ZrSi4C3Ge2 (#156)
functional: r²SCAN+rVV10
remark: doubtful: it includes the strain energy of another functional's geometry
heat of formation: 0.06 eV atom⁻¹

Mg4GeSnO8 (#156)
functional: rigid-ion Morse (force field)
volume: 11.9 Å³ per atom